Simulation summary

## Ti$_{6}$Ir$_{5}$ (Cmmm), neutral iridium-site vacancy (site 1 of 3), 33-atom supercell
HSE results
density of states within about 0.4 eV of the Fermi level: 0.542 states/eV per atom

## Cu$_{4}$MnSe$_{4}$(001) surface (I$\bar{4}$2m), 16.7 Å thin film
BLYP results
remark: doubtful: it includes the strain energy of another functional's geometry
surface energy: 0.4 J/m²

## β-HgS (F$\bar{4}$3m), rhodium dopant on a mercury site, substituted fraction x = 1/16
r²SCAN results
lattice constant a: 5.907 Å
mean distance from the doped site to its 4 nearest neighbours: 2.364 Å
change in volume per atom: -1.575 %

## Rb3PoH (R-3m), neutral Rb interstitial, 35-atom cell, from the pure elements
HSE results
remark: doubtful: it includes the strain energy of another functional's geometry
formation energy: 2.2 eV

## Ga5AlN3As3 (P31m), (10-10) surface, 5.3 Å film
HSE results
remark: doubtful: it includes the strain energy of another functional's geometry
surface energy: 0.2 J/m²

## LaTi$_{2}$Rh$_{2}$ (I4/mmm), barium dopant on a lanthanum site, substituted fraction x = 1/5
GGA-PBEsol results
substitution energy: 1.2 eV

## Pd$_{2}$InGa(11$\bar{2}$0) surface (P6$_{3}$/mmc), 8.3 Å thin film
optPBE-vdW results
remark: doubtful: it includes the strain energy of another functional's geometry
surface energy: 1.1 J/m²

## InAlPSb (Cm), neutral phosphorus-site vacancy (site 2 of 4), 32-atom supercell
r²SCAN results
mean outward shift of the defect site's first shell of neighbours: 0.022 Å
largest shift of a host atom: 0.699 Å

## CdHgZn6TeSe7 (Cm)
MACE-MPA-0 (machine-learned potential) results
formation energy: -0.6 eV per atom

## BaSrNiPtPb$_{6}$ (Amm2)
DFT-LDA results
density of states within about 0.4 eV of the Fermi level: 0.442 states/eV per atom

## Co$_{4}$Pd(11$\bar{2}$0) surface (R$\bar{3}$m), 5.1 Å thin film
HSE results
remark: doubtful: the cells may be in different spin or electronic states, so their differences needn't come from the stated change
net magnetic moment: 1.7 μB per atom

## HfNiGe(11$\bar{2}$0) surface (P6$_{3}$mc), 8.1 Å thin film
r²SCAN results
theoretical band gap: 0.0 eV